According to HSE, the (10-10) surface of YIrBi in P-62m (6.6 Å film) has a calculated band gap Eg of 0.00 eV.
According to PET-OMAD-S (machine-learned potential), YScPt in P-62m (remark: without LO-TO splitting) has a maximum zone-center phonon frequency (no LO-TO splitting) of 264 cm⁻¹.
According to r²SCAN, tetragonal SrSc4Zn5 in P4/mmm, no. 123 has an average volume per atom of 20.1 Å³/atom.
According to r²SCAN, the (110) surface plane of orthorhombic TiMoGe4 in F222, no. 22 (6.4 Å slab) has a work function of 4.49 eV.